Calculated properties

Within r2SCAN on HSE06 geometries, Zn on Si's site in 3C-SiC [F-43m] (3C polytype, charge -1, spin 1/2, about C3v symmetry, nucleus: Zn with 4 C at 2.01 to 2.19 Å, part of the defect, 2.19 Å from the atom with the most spin) (remark: the isotropic part lacks core polarization) is found to have an a_iso(⁶⁷Zn) of -34.1 MHz and a ⁶⁷Zn anisotropic hyperfine constant b (A∥ = a + 2b) of 11.3 MHz.
Within transition-state theory with Eckart tunneling on PBE0-D3(BJ)//ωB97X-D3(BJ), the gas-phase protolysis SiCl(CH3)(OH)2 + H2O → SiCl(OH)3 + CH4 (remark: the same calculation in ωB97M-V missed its lab check on rates; a lower saddle may exist) is found to have a log10 rate constant (cm3 molecule-1 s-1, 100 °C, high-P limit) of -35.6, a log10 rate constant (cm3 molecule-1 s-1, 200 °C, high-P limit) of -31.3, a log10 rate constant (cm3 molecule-1 s-1, 300 °C, high-P limit) of -28.5 and a log10 rate constant (cm3 molecule-1 s-1, 400 °C, high-P limit) of -26.4.
The complex formed by C on the Si site and the Cu interstitial (C_Si–Cu_i) in α-quartz O2Si (charge 0, C1 symmetry, local vibrational mode: the 2nd highest of 3, mainly a stretch of O-C) was studied in r2SCAN meta-GGA (remark: its lab check passed, but had no case like this), where its harmonic frequency equals 1403 cm⁻¹, its harmonic wavenumber ν̃ with the defect's carbon-12 atom replaced by carbon-13 equals 1377 cm⁻¹ and its ω_harm (¹⁶O→¹⁸O, one O at 1.29 Å from defect C) equals 1370 cm⁻¹.
Within r2SCAN+rVV10, an O atom (bonded to H and C; donating an H bond to O) of intact adsorbed acetic acid on a-Ta2O5 (4.7 OH/nm²) (surface concentration Γ = 0.79 nm⁻²) (remark: one small patch, and a learned potential made the glass; the surface is metastable, as it has a lower form; at best metastable, as a reacted form is lower) is found to have a bond length d(O-H) of 1.00 Å, a bond length d(O-C) of 1.31 Å, a H···O distance of the donated hydrogen bond of 1.68 Å and a height along the surface normal, measured from the adsorbate-free slab's topmost heavy atom of -1.6 Å.
Within r2SCAN meta-GGA, a Zn atom (bonded to 4 O; 3.88 Å from the defect) at an O vacancy with one H 3.7 Å away (charge -1; as H on metal; the missing O was bonded to 4 Zn; the metals nearest to the vacant site are Zn at 1.3 Å, Zn at 1.7 Å, Zn at 1.7 Å, Zn at 2.8 Å and In at 3.3 Å) in amorphous oxide of In and Zn in the atomic ratio 1:3 (remark: not checked against measurements; a learned potential made the glass; it may ionize in a larger cell; metals trap two of the electrons, and in HSE06 such forms are almost never as stable as charge +1; includes a lasting rearrangement of the glass; without the cell's charged background, about 0.2 eV higher per unit of positive charge; with the core hole its sign may differ) is found to have an initial-state Zn 1s core-level shift (CLS) from the mean Zn binding energy in the defect-free film of 0.21 eV and an initial-state Zn 1s core-level binding energy shift relative to the same atom in the defect-free structure of -0.12 eV.
Within DD-PBE0 on HSE06 geometries, the complex formed by Si on the Hf site and W on the Hf site (Si_Hf–W_Hf) in ordered Hf0.5Zr0.5O2 [Pc] (polar orthorhombic phase, Hf and Zr in alternate (001) planes, charge -1, spin 3/2, about C1 symmetry, nucleus: O with 1 Si at 1.67 Å and 2 Zr at 2.16 to 2.32 Å, 3.15 Å from the atom with the most spin) is found to have an a_iso(¹⁷O) of -5.20 MHz, an axial component of the ¹⁷O hyperfine tensor, (A∥ − A_iso)/2 of -1.00 MHz, a CQ(¹⁷O) of -4.68 MHz and a Voronoi spin population of the atom of 0.032 electrons.
Si on Zr's site next to Si on Zr's site in monoclinic ZrO2 [P21/c] (in its lowest form at each charge) was studied in r2SCAN meta-GGA (remark: not checked against measurements), where its trace of the relaxation volume tensor for q = +1, EF at the VBM equals -7.4 Å3 and its relaxation volume in charge state +1 with the Fermi level at the conduction band minimum equals -7.3 Å3.
Within rev-vdW-DF2, the band of the antisymmetric Si-C stretch of CH3 bonded to Si (mixed with the rock of CH3 bonded to Si; skeletal bend at Si bonded to two C, N and O; the higher in wavenumber of 2 such; one mode per cell) at the reacting site after the step SiMe2(NMe2)2 → SiMe2(NMe2)* + NMe2* on bare α-Al2O3(0001) (1.4 nm² cell) (remark: not checked against measurements; other bonds also changed, which the equation doesn't show; the product may have lower forms) is found to have a surface-normal component of the infrared intensity per cell of 4.9 km/mol.
An O atom (bonded to 1 In and 2 Zn; to 2 In and 2 Zn without the defect; 2.77 Å from the defect) at an O vacancy holding two H (charge +2; as one H on metal and a hydroxyl; the missing O was bonded to 1 In and 3 Zn; nearest metals Zn at 1.9 Å, Zn at 2.0 Å, In at 2.2 Å, Zn at 2.2 Å and Zn at 2.8 Å) in amorphous oxide of In and Zn in the atomic ratio 1:2 was studied in r2SCAN meta-GGA (remark: not checked against measurements; a learned potential made the glass; without the cell's charged background, about 0.2 eV higher per unit of positive charge; with the core hole its sign may differ), where its initial-state O 1s core-level shift (CLS) from the mean O binding energy in the defect-free film equals -0.19 eV and its initial-state O 1s core-level binding energy shift relative to the same atom in the defect-free structure equals 0.27 eV.
A Zn atom (bonded to 4 O; 3.21 Å from the defect) at interstitial H (charge -1; as H on metal; nearest metals Ga at 1.8 Å, In at 1.9 Å, Ga at 2.8 Å, Ga at 3.0 Å and Zn at 3.2 Å) in amorphous In-Ga-Zn-O (In:Ga:Zn = 1:4:1) was studied in LAK on r2SCAN geometries (remark: such values missed their lab check; a learned potential made the glass; usually not the lowest form at this charge), where its C_Q (e²qQ/h) of ⁶⁷Zn equals 20.3 MHz.
an additional Ar atom in a-Ta2N (in one cell, at the most stable site, with nearby atoms Ta 2.65, Ta 2.84, N 2.88, N 2.89, Ta 2.93, N 3.02, Ta 3.10, Ta 3.13, Ta 3.23 Å away, without zero-point energy) was studied in r2SCAN meta-GGA (remark: not checked against measurements; a site's energy may be too low, if the glass itself settled; a most stable site has a host atom moved to another place, and a lower one may have been missed; a learned potential made the glass), where its dissolution energy at the most stable site per atom, from Ar gas equals 2.79 eV.
the reaction Zr(CH3O)(MeCp)2(CH3)* + H* → Zr(CH3O)(MeCp)2* + CH4* on Si-terminated ZrSi2(021) (axes c < a < b) was studied in optB88-vdW//rev-vdW-DF2 (remark: the same calculation in rev-vdW-DF2 missed its lab check; the saddle is only one stage's, and another may be higher; DFT didn't follow the whole path), where its activation energy relative to the separately adsorbed reactants equals 1.61 eV.